First-principles data

V_N+S near the SiO2-on-Si3N4 interface, 1.1 Å into the a-SiO2 from interface 1 by hybrid DFT (HSE06) (remark: one site in one model; a metastable level; this method missed its lab check) => (+1/0) charge transition level above the a-Si3N4 VBM 2.75 eV, (0/-1) charge transition level above the a-Si3N4 VBM 2.59 eV
missing Si atom close to the Si3N4/Si(111) heterointerface, 3.7 Å into Si from interface 1, 4-fold Si-coordinated site by hybrid DFT (HSE06) (remark: one site in one model; one charge is only metastable; the defect moves or rebonds away from this site; this method missed its lab check) => (+1/0) charge transition level above the a-Si3N4 VBM 0.72 eV, E_C − E_t (+1/0, a-Si3N4) 3.72 eV, energy of the -1/-2 charge transition level above the valence-band maximum of silicon 1.43 eV, distance of the (-1/-2) trap level below E_C of Si -0.31 eV, (-1/-2) charge transition level above the a-Si3N4 VBM 2.90 eV, E_C − E_t (-1/-2, a-Si3N4) 1.54 eV